{"formula": "Si(100)-(2×1), with one OH and one H on each dimer, and every OH on the same side of the row", "case": "reaction O-H* + GaMe3 → O-GaMe2* + CH4 (first ligand exchange), 1.18 nm² cell", "xc": "transition-state theory on r²SCAN+rVV10", "remark": "this method missed its lab check on barriers", "log10(k/s⁻¹) from the adsorbed state at 300 °C": 6.2, "log10(k/s⁻¹) from the adsorbed state at 400 °C": 7.2}
{"formula": "alpha-cristobalite SiO₂ (101) surface, single silanol coverage 4.9 /nm²", "case": "reaction O-SiH3* + H2O → O-SiH2(OH)* + H2 (co-reactant's ligand exchange; following O-H* + SiH3(NiPr2) → O-SiH3* + HNiPr2; the grafted Si is bonded to one O of the surface), 1.63 nm² surface cell", "xc": "transition-state theory on ωB97M-V//r²SCAN+rVV10", "remark": "r2SCAN+rVV10 missed its lab check on barriers", "log10(k/s⁻¹) from the adsorbed state at 300 °C": -1.4, "log10(k/s⁻¹) from the adsorbed state at 400 °C": 0.3}
{"formula": "Si₀.₅Ge₀.₅(100) 2×1 with a single Cl bonded to each dimer atom", "case": "etch step (*Si)SiCl3 → *SiCl + SiCl2(g) (SiCl2 leaving; once the site has reacted with 2 HCl), 1.22 nm² surface cell", "xc": "transition-state theory on ωB97M-V//r²SCAN+rVV10", "remark": "r2SCAN+rVV10 missed its lab check on barriers; includes the strain of a crowded layer; one random arrangement of the alloy", "log10(k/s⁻¹) for barrier crossing at 25 °C": -16.5, "log10(k/s⁻¹) for barrier crossing at 250 °C": -3.8, "log10(k/s⁻¹) for barrier crossing at 600 °C": 3.0}